Sr3Rh4Cu2 (C2/m)
functional: r²SCAN
elastic constant (C11): 115 GPa
elastic constant (C12): 33.7 GPa
elastic constant (C13): 48.7 GPa
elastic constant (C22): 161 GPa
elastic constant (C23): 66.7 GPa
elastic constant (C33): 149 GPa